CaIn2Bi2 [I4/mmm, no. 139]; r2SCAN+rVV10; N_3d(E_F) of Ca in states/(eV·Ca atom) 0.20; N_5s(E_F) of In in states/(eV·In atom) 0.10; N_5p(E_F) of In in states/(eV·In atom) 0.27; N_6s(E_F) of Bi in states/(eV·Bi atom) 0.027; N_6p(E_F) of Bi in states/(eV·Bi atom) 0.48
LaMo6Te8 [R-3, no. 148]; r2SCAN+rVV10; N_5d(E_F) of La in states/(eV·La atom) 0.30; N_4f(E_F) of La in states/(eV·La atom) 0.13; N_4d(E_F) of Mo in states/(eV·Mo atom) 0.86; N_5s(E_F) of Te in states/(eV·Te atom) 0.014; N_5p(E_F) of Te in states/(eV·Te atom) 0.43
Hf3Co2Rh [Cmmm]; r²SCAN; N_5d(E_F) of Hf in states/(eV·Hf atom) 0.59; N_3d(E_F) of Co in states/(eV·Co atom) 0.17; N_4d(E_F) of Rh in states/(eV·Rh atom) 0.28
YGaSi [I41md, no. 109]; r²SCAN; N_4d(E_F) of Y in states/(eV·Y atom) 0.23; N_4s(E_F) of Ga in states/(eV·Ga atom) 0.025; N_4p(E_F) of Ga in states/(eV·Ga atom) 0.078; N_3p(E_F) of Si in states/(eV·Si atom) 0.069
Ti5Te4 [I4/m, no. 87]; r²SCAN; N_3d(E_F) of Ti in states/(eV·Ti atom) 0.78; N_5s(E_F) of Te in states/(eV·Te atom) 0.005; N_5p(E_F) of Te in states/(eV·Te atom) 0.12
CaCo2In9 [P6/mmm]; r²SCAN; N_3d(E_F) of Ca in states/(eV·Ca atom) 0.21; N_3d(E_F) of Co in states/(eV·Co atom) 0.69; N_5s(E_F) of In in states/(eV·In atom) 0.056; N_5p(E_F) of In in states/(eV·In atom) 0.14
Sc2RuZn [Fm-3m]; r²SCAN; N_3d(E_F) of Sc in states/(eV·Sc atom) 0.56; N_4d(E_F) of Ru in states/(eV·Ru atom) 0.23; N_3d(E_F) of Zn in states/(eV·Zn atom) 0.015
ZrAgAu [P21/m]; r²SCAN; N_4d(E_F) of Zr in states/(eV·Zr atom) 0.59; N_4d(E_F) of Ag in states/(eV·Ag atom) 0.025; N_5d(E_F) of Au in states/(eV·Au atom) 0.058
Na3Cd3RuO8 [R-3m, no. 166]; r²SCAN; N_4d(E_F) of Cd in states/(eV·Cd atom) 0.034; N_4d(E_F) of Ru in states/(eV·Ru atom) 1.39; N_2p(E_F) of O in states/(eV·O atom) 0.29
Zr3C2S [P63/mmc, no. 194]; r²SCAN; N_4d(E_F) of Zr in states/(eV·Zr atom) 0.30; N_2p(E_F) of C in states/(eV·C atom) 0.038; N_3p(E_F) of S in states/(eV·S atom) 0.028
Fe2PdPt4Cu [P4mm, no. 99]; r²SCAN; N_3d(E_F) of Fe in states/(eV·Fe atom) 0.78; N_4d(E_F) of Pd in states/(eV·Pd atom) 0.99; N_5d(E_F) of Pt in states/(eV·Pt atom) 0.53; N_3d(E_F) of Cu in states/(eV·Cu atom) 0.29
Sr3InGa3 [C2/m, no. 12]; r²SCAN; N_4d(E_F) of Sr in states/(eV·Sr atom) 0.45; N_5s(E_F) of In in states/(eV·In atom) 0.020; N_5p(E_F) of In in states/(eV·In atom) 0.25; N_4s(E_F) of Ga in states/(eV·Ga atom) 0.024; N_4p(E_F) of Ga in states/(eV·Ga atom) 0.64
Sc2HfGe2 [P4/mbm, no. 127]; r²SCAN; N_3d(E_F) of Sc in states/(eV·Sc atom) 0.77; N_5d(E_F) of Hf in states/(eV·Hf atom) 1.65; N_4s(E_F) of Ge in states/(eV·Ge atom) 0.015; N_4p(E_F) of Ge in states/(eV·Ge atom) 0.29
CsYPtTe3 [P21/m]; r2SCAN+rVV10; N_4d(E_F) of Y in states/(eV·Y atom) 0.012; N_5d(E_F) of Pt in states/(eV·Pt atom) 0.073; N_5s(E_F) of Te in states/(eV·Te atom) 0.005; N_5p(E_F) of Te in states/(eV·Te atom) 0.043
Ca3Ni2Si4 [C2/m, no. 12]; r²SCAN; N_3d(E_F) of Ca in states/(eV·Ca atom) 0.32; N_3d(E_F) of Ni in states/(eV·Ni atom) 0.48; N_3p(E_F) of Si in states/(eV·Si atom) 0.37
Sr2Pd6BiSb [C2/m, no. 12]; r²SCAN; N_4d(E_F) of Sr in states/(eV·Sr atom) 0.19; N_4d(E_F) of Pd in states/(eV·Pd atom) 0.31; N_6s(E_F) of Bi in states/(eV·Bi atom) 0.040; N_6p(E_F) of Bi in states/(eV·Bi atom) 0.60; N_5s(E_F) of Sb in states/(eV·Sb atom) 0.033; N_5p(E_F) of Sb in states/(eV·Sb atom) 0.53
CmTiO4 [P2/c, no. 13]; r²SCAN; Fermi-level density of states projected onto Cm 6d orbitals (eV⁻¹ per Cm atom) 0.031; Fermi-level density of states projected onto Cm 5f orbitals (eV⁻¹ per Cm atom) 0.72; N_3d(E_F) of Ti in states/(eV·Ti atom) 0.068; N_2p(E_F) of O in states/(eV·O atom) 0.29
Eu2Zn2P3 [C2/m, no. 12]; r²SCAN; N_5d(E_F) of Eu in states/(eV·Eu atom) 0.096; N_4f(E_F) of Eu in states/(eV·Eu atom) 0.24; N_3d(E_F) of Zn in states/(eV·Zn atom) 0.003; N_3p(E_F) of P in states/(eV·P atom) 0.051
Ag5Ga2Al4 [C2/m, no. 12]; r²SCAN; N_4d(E_F) of Ag in states/(eV·Ag atom) 0.048; N_4s(E_F) of Ga in states/(eV·Ga atom) 0.11; N_4p(E_F) of Ga in states/(eV·Ga atom) 0.37; N_3p(E_F) of Al in states/(eV·Al atom) 0.24
Ba5AsI5 [C2/m, no. 12]; r2SCAN+rVV10; N_5d(E_F) of Ba in states/(eV·Ba atom) 0.86; N_4s(E_F) of As in states/(eV·As atom) 0.001; N_4p(E_F) of As in states/(eV·As atom) 0.054; N_5p(E_F) of I in states/(eV·I atom) 0.033
Ni2PdPtGe2 [P4mm, no. 99]; r²SCAN; N_3d(E_F) of Ni in states/(eV·Ni atom) 0.19; N_4d(E_F) of Pd in states/(eV·Pd atom) 0.11; N_5d(E_F) of Pt in states/(eV·Pt atom) 0.084; N_4s(E_F) of Ge in states/(eV·Ge atom) 0.038; N_4p(E_F) of Ge in states/(eV·Ge atom) 0.14
Ti2VAg [P4/mmm]; r²SCAN; N_3d(E_F) of Ti in states/(eV·Ti atom) 0.73; N_3d(E_F) of V in states/(eV·V atom) 0.66; N_4d(E_F) of Ag in states/(eV·Ag atom) 0.062
Zr2Ni2Si [C2/c, no. 15]; r²SCAN; N_4d(E_F) of Zr in states/(eV·Zr atom) 1.14; N_3d(E_F) of Ni in states/(eV·Ni atom) 0.53; N_3p(E_F) of Si in states/(eV·Si atom) 0.35
La6Ni2Rh [P21/c, no. 14]; r²SCAN; N_5d(E_F) of La in states/(eV·La atom) 0.95; N_4f(E_F) of La in states/(eV·La atom) 0.090; N_3d(E_F) of Ni in states/(eV·Ni atom) 0.22; N_4d(E_F) of Rh in states/(eV·Rh atom) 0.18
Zr4C2AsS [P-6m2, no. 187]; r²SCAN; N_4d(E_F) of Zr in states/(eV·Zr atom) 0.58; N_2p(E_F) of C in states/(eV·C atom) 0.073; N_4s(E_F) of As in states/(eV·As atom) 0.009; N_4p(E_F) of As in states/(eV·As atom) 0.29; N_3p(E_F) of S in states/(eV·S atom) 0.056
Sr2Au6Al3 [R-3c, no. 167]; r²SCAN; N_4d(E_F) of Sr in states/(eV·Sr atom) 0.44; N_5d(E_F) of Au in states/(eV·Au atom) 0.075; N_3p(E_F) of Al in states/(eV·Al atom) 0.55
Ta2FeCo3 [R-3m, no. 166]; r²SCAN; N_5d(E_F) of Ta in states/(eV·Ta atom) 1.07; N_3d(E_F) of Fe in states/(eV·Fe atom) 0.55; N_3d(E_F) of Co in states/(eV·Co atom) 0.81
BaCuAg [P-6m2, no. 187]; r²SCAN; N_5d(E_F) of Ba in states/(eV·Ba atom) 0.55; N_3d(E_F) of Cu in states/(eV·Cu atom) 0.043; N_4d(E_F) of Ag in states/(eV·Ag atom) 0.025
Li4MgPt2Al [P-4m2, no. 115]; r²SCAN; N_5d(E_F) of Pt in states/(eV·Pt atom) 0.17; N_3p(E_F) of Al in states/(eV·Al atom) 0.68
TiFeAl [Pnma, no. 62]; r²SCAN; N_3d(E_F) of Ti in states/(eV·Ti atom) 0.50; N_3d(E_F) of Fe in states/(eV·Fe atom) 0.59; N_3p(E_F) of Al in states/(eV·Al atom) 0.13
Hf4CN2 [C2/m, no. 12]; r²SCAN; N_5d(E_F) of Hf in states/(eV·Hf atom) 0.34; N_2p(E_F) of C in states/(eV·C atom) 0.11; N_2p(E_F) of N in states/(eV·N atom) 0.072
Ba2Mg6Ag3 [P-62m]; r²SCAN; N_5d(E_F) of Ba in states/(eV·Ba atom) 1.12; N_4d(E_F) of Ag in states/(eV·Ag atom) 0.029